First-principles data

unsupported 6-cation-layer ZrO₂ (101) slab cleaved from the tetragonal P42/nmc phase, indexed on a 3.6 × 3.6 × 5.2 Å cell, with 2 H2O taken up on each face, doped with 2 N for O and 1 O vacancy per 45 Å² cell, dopants in the second cation layer by r2SCAN+rVV10 (remark: not checked against measurements; includes a lasting rearrangement of the host; sensitive to the arrangement of H; the k-mesh can miss a band edge) → ionization potential (IP) at the face nearest the dopants 5.84 eV, IP (far surface) 6.37 eV, electron affinity χ on the dopant side 1.97 eV, EA (far face) 2.50 eV, calculated energy band gap (counting any surface states) 3.87 eV
P42/mnm phase of SnO₂ in which lead substitutes for 2.08% of the tin atoms (5.7×10²⁰ dopants per cm³), neutral dopants arranged periodically, fixed undoped r2SCAN cell, without spin-orbit interaction by r2SCAN (remark: not checked against measurements) → conduction band velocity renormalization v/v_undoped at the nominal Fermi level for one electron per dopant (corrected for Brillouin-zone folding) 0.96, conduction-band spectral weight after unfolding, at the energy one electron per impurity atom would reach 90 %, Pb character of the conduction band at the Fermi level corresponding to one electron per dopant 8.0 %, contribution of the replaced host atom to the conduction band before doping, at the Fermi level for one electron per dopant 1.1 %
RP Sr₄Zr₃O₁₀, (001)-oriented film under -2% biaxial strain, space group P21/c, axes of the ideal Ruddlesden-Popper cell with a ≤ b, single domain, 0 K, constant strain by r2SCAN+rVV10 with PBEsol's Born charges and ε∞ (remark: not checked against measurements; the Ruddlesden-Popper cell can't hold tilts that may lower it) → avg. static dielectric constant κ 28.3, static k value in the film thickness direction 22.7, static εr (E ∥ a) 31.0, b-axis static dielectric constant 31.0, static relative permittivity along the c axis 22.7
Be-Ge co-doped h-BN-like GaN (8.33% Be, 8.33% Ge of cation sites), constrained to be planar, cell and ions relaxed to zero stress, single Ga₄₀Be₄Ge₄N₄₈ SQS cell by LDA (remark: not checked against measurements) → cell parameter a 3.229 Å, cell parameter c 4.711 Å
4H-SiC (P63mc), B on C's site next to B on Si's site, 4H polytype, charge -1, Cs symmetry, atom: the defect's B nearest to C, with 3 C and 1 B as neighbours by r2SCAN → Einstein frequency along the stiffest axis (all other atoms fixed) 648 cm-1, Einstein wavenumber along the intermediate principal axis (all other atoms fixed) 637 cm-1, single-atom vibrational frequency in the softest direction with all other atoms frozen 555 cm-1
polar orthorhombic (Pca21) HfO2 with La on 6.25% of the cation sites and compensating vacancies on 1.56% of the O sites, (001) film at -2% biaxial strain, one quasi-random Hf30La2O63 cell, uniform polarization reversal with oxygen crossing the cation planes, through Pbcm by r2SCAN+rVV10 (remark: not checked against measurements) → energy barrier to polarisation reversal, ΔEb 145.4 meV per formula unit, reaction energy of polarization switching, E_final − E_initial, without dopant rearrangement 5.4 meV per formula unit, ferroelectric polarization Ps along c, half of the total reversal 2P_s 65.1 μC/cm2
decomposition of *Al(CH₃)₃ to *Al(CH₃)₂ and *CH₃ on (CH₃)₃CN-modified Mo(110) ((CH₃)₃CN coverage 2.9 nm⁻²), slab area 1.75 × 10⁻¹⁴ cm² per cell by harmonic transition-state theory on optB88-vdW//rev-vdW-DF2 (remark: the same calculation in rev-vdW-DF2 missed its lab check on clean surfaces' barriers; any barrier to entering the layer is left out; may be too fast, as any rise to the separated fragments isn't counted) → log10 of the reactive sticking coefficient at 300 °C, neglecting site blocking by the layer -2.8
NTa (P6̄2m), S interstitial, minimum-energy position, for H₂S decomposing to dissolved S and free H₂ by RPBE on rescaled r2SCAN geometries (remark: not checked against measurements; the small cell strains the interstitial, raising its energy) → solution energy E_sol excluding zero-point energy 4.71 eV, energy of dissolution (r2SCAN ZPVE included) 4.67 eV